{"formula": "O vacancy in amorphous Ga–Zn–O with a cation ratio Ga:Zn of 1:2", "xc": "HSE06 + transition-state theory with r2SCAN prefactors", "remark": "a learned potential made the glass; not checked against measurements", "standard deviation over samples of the activation energy of the defect's diffusivity at charge +2, 100 to 400 °C [eV]": 0.31}
{"formula": "H_i in amorphous InGaZnO₄ with a low mass density of 5.24 g/cm³", "xc": "r2SCAN + transition-state theory", "remark": "a learned potential made the glass; the activation energy is too high, to judge by measurements", "standard deviation over samples of the activation energy of the defect's diffusivity at charge +1, 100 to 400 °C [eV]": 0.23}
{"formula": "interstitial H in amorphous In-Zn-O with an In/Zn atomic ratio of 2/1", "xc": "HISS + transition-state theory with r2SCAN prefactors", "remark": "a learned potential made the glass; the activation energy is too high, to judge by measurements", "standard deviation over samples of the activation energy of the defect's diffusivity at charge +1, 100 to 400 °C [eV]": 0.23}
{"formula": "O vacancy in amorphous Ga–Zn–O with a cation ratio Ga:Zn of 1:5", "xc": "DD-PBE0 + transition-state theory with r2SCAN prefactors", "remark": "a learned potential made the glass; not checked against measurements", "standard deviation over samples of the activation energy of the defect's diffusivity at charge +2, 100 to 400 °C [eV]": 0.17}
{"formula": "interstitial H in amorphous Ga-Zn-O with an Ga/Zn atomic ratio of 1/1", "xc": "DD-PBE0 + transition-state theory with r2SCAN prefactors", "remark": "a learned potential made the glass; the activation energy is too high, to judge by measurements", "standard deviation over samples of the activation energy of the defect's diffusivity at charge +1, 100 to 400 °C [eV]": 0.13}
{"formula": "O-site vacancy in the amorphous phase of Ga₂O₃", "xc": "DD-PBE0 + transition-state theory with r2SCAN prefactors", "remark": "a learned potential made the glass; not checked against measurements", "standard deviation over samples of the activation energy of the defect's diffusivity at charge +2, 100 to 400 °C [eV]": 0.24}
{"formula": "O vacancy in amorphous Ga–Zn–O with a cation ratio Ga:Zn of 5:1", "xc": "HSE06 (relaxed in HSE06) + transition-state theory with r2SCAN prefactors", "remark": "a learned potential made the glass; not checked against measurements", "standard deviation over samples of the activation energy of the defect's diffusivity at charge +2, 100 to 400 °C [eV]": 0.26}
{"formula": "V_O in a-In-Ga-Zn-O (In:Ga:Zn = 10:1:1)", "xc": "DD-PBE0 + transition-state theory with r2SCAN prefactors", "remark": "a learned potential made the glass; not checked against measurements", "standard deviation over samples of the activation energy of the defect's diffusivity at charge +2, 100 to 400 °C [eV]": 0.11}